First-principles data

Calculations on a single niobium impurity atom in ordered TiGe$_{0.5}$Si$_{1.5}$ (space group #59) with DFT-r2SCAN yield an enthalpy of solution of Nb substituting for Ti of -1.16 eV, a heat of solution of niobium on the titanium sublattice at the solubility limit of 0.34 eV and a ΔV per Nb-for-Ti substitution of 1.9 Å^3.